Crystal & Space group & System & Method & Remark & Result \\
\hline
Tl₂PbVO₄ & Pnma & - & r2SCAN+U & - & density 7.32 g/cm³; energy above competing phases 66 meV/atom \\
TlSbTe2 & R-3m & - & r2SCAN+rVV10 & - & bulk modulus 36 GPa \\
HgZnSi₂As₃P & P1 & - & r2SCANh & - & formation energy -0.2 eV/atom \\
Mg₄As₂Te & Fd-3m & - & HSEsol & - & calculated band gap 1.8 eV \\
nickel(II) stannate & R3c & temperature: 300 & r2SCAN+U & without scattering by spins & lattice thermal conductivity in its best direction at 300 K by the Boltzmann equation in r2SCAN+U 22.26 W/(m K); mean lattice thermal conductivity with one isotope of each element at 300 K by the Boltzmann equation in r2SCAN+U 20.45 W/(m K); lattice thermal conductivity along a at 300 K by the Boltzmann equation in r2SCAN+U 18.85 W/(m K); lattice thermal conductivity along b at 300 K by the Boltzmann equation in r2SCAN+U 18.85 W/(m K); lattice thermal conductivity along c at 300 K by the Boltzmann equation in r2SCAN+U 22.26 W/(m K) \\
Sb2SeS2 & R-3m & (0001) surface & r2SCAN+rVV10 & - & surface energy 0.1 J/m2 \\
Zn2I3Cl3 & C2 & (001) surface & r²SCAN & - & surface energy 0.1 J/m2 \\
LiZrIrSn & F-43m & - & DD-r2SCANH with spin-orbit coupling & - & calculated band gap 2.1 eV \\
DyMgNi₄ & F-43m & - & r²SCAN & - & mean ε2 of the transitions between bands from 800 to 2500 nm 52.6; mean absorption of a small sphere in water from 700 to 1350 nm 4.2 μm² per μm³; mean absorption of a small sphere in water from 400 to 700 nm 21.3 μm² per μm³ \\
TlLuO₂ & R-3m & - & r2SCAN with independent particles and HSE06's gap, where absorption reaches 1 per μm & by direct transitions alone, 0.22 eV above the indirect gap & photon energy at which absorption reaches 1 per μm 2.15 eV \\
Na2NiC6 & P4/mmm & - & HSE06, of the electrons alone, at long wavelengths & - & birefringence 0.046; refractive index 2.052 \\
TiIrSbO₆ & P4₂nm & - & r²SCAN & - & mean linear thermal expansion at 300 K in the full quasi-harmonic approximation by r2SCAN 3.4 10⁻⁶/K; share of the positive part of the expansion at 300 K that modes with a negative Grüneisen parameter cancel, by r2SCAN 11 %; ratio of the lattice thermal conductivity to the linear expansion at 300 K in r2SCAN 5.35 MW/m \\